First-principles data

Crystal	Symmetry	System	Theory	Remark	Result
GaFeO3	R32	+1.2% biaxial strain in the (11-20) plane	DFT (PBE)	not the ground state	strain normal to the (11-20) plane -1.053 %
LiPtO6Cl	P312	-	DFT (PBE)	-	elastic constant C13 12.45 GPa; elastic constant C33 70.68 GPa; elastic constant C44 6.83 GPa; Poisson's ratio (Hill average) 0.320
NbSi₂C₃	I4̄m2, no. 119	-1% strain applied along the [001] axis	DFT (PBEsol)	-	density of states within about 0.2 eV of the Fermi level 0.411 states/eV per atom; energy relative to the unstrained cell 0.820 meV/atom; uniaxial stress, positive in tension -2.052 GPa
SbAsP2Cl2	P-6m2	-	PBE+D3(BJ)	-	volume 24.4 Å³/atom
RuCoNi2Si8	P2/m	-1% biaxial strain in the (001) plane	r2SCAN meta-GGA	-	volume 13.1 Å³/atom
BaTl₂	P6₃/mmc, no. 194	biaxial ε_∥ = +1%, (0001) plane	DFT (PBE)	doubtful	density of states within about 0.2 eV of the Fermi level 0.181 states/eV per atom
MnNi₂Si	P4/mmm, no. 123	-	DFT-LDA	doubtful: the average over energy may be far from the value at the Fermi level itself, and can even change the other way	density of states within about 0.4 eV of the Fermi level 0.765 states/eV per atom
ScInSi2O7	C2	at 3 GPa	mBJ	-	hole mass (harmonic mean over directions) 2.671 m_e
Fe₃Co	Cmmm, no. 65	+3% strain applied along the [010] axis	DFT (PBE)	-	lattice constant a 2.801 Å; lattice constant b 4.150 Å; lattice constant c 8.036 Å; density 8.050 g/cm³; mean distance to the nearest neighbour 2.443 Å; shortest distance from Fe to its first shell of neighbours 2.436 Å
Ba₃Cd₂As₄	C2/m, no. 12	-1.2% strain applied along the [010] axis	DFT (PBE)	-	computed band gap 0.00 eV
K2BrI	P4/mmm	-	DFT (PBEsol)	-	elastic constant C13 3.97 GPa; elastic constant C33 32.37 GPa; elastic constant C44 4.02 GPa
AgSi₃	P6̄m2, no. 187	-	DFT-LDA	doubtful	density of states within about 0.2 eV of the Fermi level 0.386 states/eV per atom; mean Fermi velocity 9.746 10⁵ m/s
Ag₂In₄Sn	I4mm, no. 107	-	DFT (PBEsol)	-	energy of formation 0.01 eV/atom
Mn₂Co₄SnSb	R3̄m, no. 166	-	PET-OMat-S (machine-learned potential)	without LO-TO splitting	top optical phonon 242 cm-1
SnGeTe2	P4/mmm	+2% biaxial strain in the (001) plane	r2SCAN meta-GGA	-	strain normal to the (001) plane -0.044 %
Sr₂ZrNbO₆	P4/mmm, no. 123	P4mm before relaxation	MACE-MPA-0 (machine-learned potential)	-	volume 14.2 Å³/atom